Simulation summary

When orthorhombic Y<sub>4</sub>SiCBi (space group Cmcm, No. 63) is calculated with r2SCAN meta-GGA, the mean imaginary dielectric constant ε₂ due to interband transitions at wavelengths of 800 to 2500 nm is 16.
When orthorhombic La<sub>3</sub>Pd<sub>2</sub>Si<sub>3</sub> (space group Cmcm, No. 63) is calculated with r2SCAN meta-GGA, the mean imaginary dielectric constant ε₂ due to interband transitions at wavelengths of 800 to 2500 nm is 28.
When Dy3Ag4Sn4 (space group Immm) is calculated with r2SCAN meta-GGA, the mean imaginary dielectric constant ε₂ due to interband transitions at wavelengths of 800 to 2500 nm is 21.
When rhombohedral NiIr<sub>4</sub> (space group R-3m, No. 166) is calculated with r2SCAN meta-GGA, the mean imaginary dielectric constant ε₂ due to interband transitions at wavelengths of 800 to 2500 nm is 75.
When rhombohedral YSc<sub>2</sub>Rh<sub>4</sub>Zn (space group R-3m, No. 166) is calculated with r2SCAN meta-GGA, the mean imaginary dielectric constant ε₂ due to interband transitions at wavelengths of 800 to 2500 nm is 43.
When tetragonal MgPd<sub>5</sub>Ga (space group P4/mmm, No. 123) is calculated with r2SCAN meta-GGA, the mean imaginary dielectric constant ε₂ due to interband transitions at wavelengths of 800 to 2500 nm is 27.
When tetragonal V<sub>5</sub>WRu<sub>2</sub> (space group I4/mmm, No. 139) is calculated with r2SCAN meta-GGA, the mean imaginary dielectric constant ε₂ due to interband transitions at wavelengths of 800 to 2500 nm is 51.
When tetragonal ScNiRhGe<sub>3</sub> (space group I4/mmm, No. 139) is calculated with r2SCAN meta-GGA, the mean imaginary dielectric constant ε₂ due to interband transitions at wavelengths of 800 to 2500 nm is 34.
When trigonal La<sub>2</sub>PdAu<sub>3</sub>Sn<sub>2</sub> (space group P3m1, No. 156) is calculated with r2SCAN meta-GGA, the mean imaginary dielectric constant ε₂ due to interband transitions at wavelengths of 800 to 2500 nm is 29.
We ran r2SCAN meta-GGA on tetragonal Ca<sub>2</sub>Pd<sub>2</sub>Cu<sub>4</sub>P<sub>5</sub> (space group I4/mmm, No. 139) and found that its mean imaginary dielectric constant ε₂ due to interband transitions at wavelengths of 800 to 2500 nm is 18.
We ran r2SCAN meta-GGA on tetragonal BaMgAl<sub>3</sub> (space group I-4m2, No. 119) and found that its mean imaginary dielectric constant ε₂ due to interband transitions at wavelengths of 800 to 2500 nm is 27.
When tetragonal Sc<sub>2</sub>Ru<sub>5</sub>GeSi<sub>2</sub> (space group P4/mbm, No. 127) is calculated with r2SCAN meta-GGA, the mean imaginary dielectric constant ε₂ due to interband transitions at wavelengths of 800 to 2500 nm is 13.
We ran r2SCAN meta-GGA on Ag7S2F2 (space group C2/m) and found that its mean imaginary dielectric constant ε₂ due to interband transitions at wavelengths of 800 to 2500 nm is 2.3.
We ran r2SCAN meta-GGA on rhombohedral Sr<sub>2</sub>Zn<sub>12</sub>Al<sub>5</sub> (space group R-3m, No. 166) and found that its mean imaginary dielectric constant ε₂ due to interband transitions at wavelengths of 800 to 2500 nm is 63.
We ran r2SCAN meta-GGA on orthorhombic Ti<sub>4</sub>Sn<sub>2</sub>N (space group Pbam, No. 55) and found that its mean imaginary dielectric constant ε₂ due to interband transitions at wavelengths of 800 to 2500 nm is 26.
When orthorhombic Ni<sub>2</sub>Pd<sub>2</sub>Pt (space group Immm, No. 71) is calculated with r2SCAN meta-GGA, the mean imaginary dielectric constant ε₂ due to interband transitions at wavelengths of 800 to 2500 nm is 56.